1. Mg2AgGe (#216): DFT-PBE volume 19.6 Å³/atom
2. PdPt3Te4 (#8), biaxially strained by -1% in the (010) plane: PBE+D3(BJ) volume 22.0 Å³/atom
3. GeSc2SeTe3 (#44), biaxially strained by +4.5% in the (100) plane: DFT-PBE volume 30.4 Å³/atom
4. TaRuIrCo (Pmmm), -0.8% uniaxial strain along [100]: DFT (LDA) volume 13.4 Å³/atom
5. Pb2TiNbO6 (#123): SevenNet-0 (machine-learned potential) volume 13.3 Å³/atom
6. SrSnS3 (#62): PBE+D3(BJ) volume 22.7 Å³/atom
7. elpasolite Cs2LiLuCl6: DFT-PBEsol volume 27.1 Å³/atom
8. Ge3SiO8 (#148), biaxially strained by -2.4% in the (0001) plane: rigid-ion Morse (force field) volume 8.5 Å³/atom
9. Pb2CoWS6 (#225), under an applied pressure of 8 GPa: AM05 volume 18.1 Å³/atom
10. Hg4MgSeTe4 (#160): DFT-PBEsol volume 33.3 Å³/atom
11. Ti2Si3C5 (P3m1), -0.5% uniaxial strain along [0001]: DFT (LDA) volume 11.0 Å³/atom
12. Ga4SbAs2P (#111): GFN1-xTB (tight binding) volume 24.8 Å³/atom
13. TaMnCoAl (#216), ε_[110] = +0.75%, uniaxial: PW91 volume 13.2 Å³/atom
14. MoTiS4 (#164): PBE+D3(BJ) volume 17.7 Å³/atom
15. BaNi4PbSi2 (#187): DFT-PBEsol volume 16.9 Å³/atom
16. AgCuAuSn (#216): MACE-MPA-0 (machine-learned potential) volume 18.0 Å³/atom